Calculated properties

GW (G₀W₀@r²SCAN) gives Rb2NaIrO6 (space group Fm-3m) a calculated minimum direct band gap of 1.736 eV and an optical transition energy (median) of 3.317 eV.
PET-OMat-S (machine-learned potential) gives NiGe (nickel germanide) (space group P63/mmc) (remark: without LO-TO splitting) a highest-frequency Γ mode without LO–TO splitting of 303 cm-1.
r²SCAN+D3(BJ) gives Mg2AlIn3O8 (space group R-3m) an effective mass of electrons of 0.30 m_e.
HISS gives RbKCaSnO4 (space group P2/m) (ε_biax = +1.5% in the (001) plane) a calculated minimum direct band gap of 4.569 eV.
hybrid DFT (HSE06) gives BaMgAsCl (space group P4/nmm) a C13 of 23.28 GPa, a C33 of 52.23 GPa, a C44 of 16.47 GPa, a ν (Hill average) of 0.267, an isotropic aggregate VP of 3.935 km s⁻¹ and an aggregate shear-wave velocity VS of 2.218 km s⁻¹.
PET-OMAD-S+D3(BJ) (machine-learned potential) predicts that In4SeS3 (space group Cm) (+1% biaxial strain in the (100) plane) has an average volume per atom of 25.8 Å³/atom.
DFT (r2SCAN) gives Sc2ZnAl3 (space group R-3m) a phonon resistivity ρph perpendicular to c at room temperature of 20.20 micro-ohm cm, a c-axis ρe-ph at room temperature of 16.52 micro-ohm cm, a λ of 0.298 and an electron mean free path at room temperature of 7.098 nm.
DFT (r2SCAN) gives ScCdAlO4 (space group R3m) (in the unit cell of ScZnAlO4) a calculated minimum direct band gap of 3.143 eV.
DFT (r2SCAN) predicts that CdPb3Te4 (space group Pmm2) has an effective mass of electrons of 0.23 m_e.
PET-OMat-S (machine-learned potential) gives NaLi2BiI6 (space group R3) a C44 of 5.96 GPa, a ν (Hill average) of 0.304, an isotropic aggregate VP of 2.265 km s⁻¹, an aggregate shear-wave velocity VS of 1.202 km s⁻¹ and a ΘD (elastic) of 120.2 K.
r²SCAN+D3(BJ) gives LaIrH6 (space group R-3m) (+2.4% biaxial strain in the (11-20) plane) a strain energy of 5.067 meV per atom and an average of the two in-plane principal stresses (tension taken as positive) of 3.561 GPa.
DFT-PBEsol gives NaAlBiH (space group P63mc) a hole conductivity effective mass (directional harmonic mean) of 0.143 m_e, a Hill shear modulus of 16.12 GPa, a Young's modulus E in the Hill approximation of 39.93 GPa, a C11 of 65.37 GPa and a C12 of 22.31 GPa.